Simulation summary

hafnon (hafnium silicate), Ge_Si center by DD-RSH-CAM (remark: this charge state isn't settled) => dNN(Ge–O) at q = +1 1.68 Å, displacement of Ge from the lattice site in charge state +1 0.20 Å, dNN(Ge–O) at q = 0 1.71 Å, displacement of Ge from the lattice site in charge state 0 0.00 Å, dNN(Ge–O) at q = -2 1.90 Å, displacement of Ge from the lattice site in charge state -2 0.45 Å
cubic yttrium oxide (Ia-3, no. 206), Ge_Y center, 8a site, CN = 6 (O), d_avg = 2.28 Å by DFT-HSE06 => dNN(Ge–O) at q = +1 1.98 Å, displacement of Ge from the lattice site in charge state +1 0.00 Å, dNN(Ge–O) at q = -1 1.96 Å, displacement of Ge from the lattice site in charge state -1 0.36 Å